Compound; Case; Functional; Remark; Bader charge of La [e]; Total magnetization [μ_B]
interstitial La atom in fluorinated silicate glass (SiOF) containing 7% F; charge +3, mean over cells' lowest sites; r2SCAN meta-GGA; the glass is a bond-switching model; 2.39; 0